DFT results

crystal & system & theory & remark & result \\
\hline
β-Mn-type Mo3Al2C & r²SCAN geometry & r²SCAN + spin-orbit coupling + Boltzmann transport with a constant mean free path & the same calculation in r2SCAN missed its lab check & ordinary weak-field Hall coefficient at 295 K (negative if electron-like) 8.03 ×10⁻¹⁰ m³/C \\
Al(CH3CH(CH2)CH3)F2* → AlF2* + CH3CH(CH2)CH3* on the Al-terminated γ-TiAl(110) surface & - & harmonic transition-state theory on r²SCAN+rVV10//rev-vdW-DF2 & the same calculation in rev-vdW-DF2 missed its lab check on barriers; the slab's lower magnetic state isn't used & log10 of the forward rate constant in s⁻¹ (200 °C) 6.4; log10 of the forward rate constant in s⁻¹ (300 °C) 7.5; log10 of the forward rate constant in s⁻¹ (400 °C) 8.3; log10 of the backward rate constant in s⁻¹ (300 °C, per site at unit coverages) 12.6; log10 of the reaction probability per collision from the gas (300 °C) 0.0 \\